Within optB86b-vdW, a bilayer of H-WSTe (S-W-Te from the bottom) on H-WSTe (Te-W-S from the bottom) in AbA CbC stacking (sites labeled bottom to top, uppercase for anions and lowercase for cations) (remark: not checked against measurements; sensitive to the choice of valence shells) is found to have an energy relative to AbA BaB stacking of -2.47 meV per unit cell and an interlayer spacing between the facing atomic planes of 2.953 Å.
an antiparallel bilayer of H-WTe2 with its upper layer shifted 5/6 of the cell's long diagonal from AbA AcA stacking (sites lettered from the bottom, anions in capitals, AbA BaB is at 1/3) was studied in r2SCAN+rVV10 (remark: not checked against measurements), where its energy relative to AbA BaB stacking equals 68.93 meV per unit cell and its interlayer spacing between the facing atomic planes equals 4.016 Å.